Q: What does DFT-PBE give for ordered InAs0.75Sb0.25 (Pmm2)?
A: The volume is 31.1 Å³/atom.

Q: What does LAK give for Al3GaSb4 (P-43m)?
A: The volume is 30.7 Å³/atom.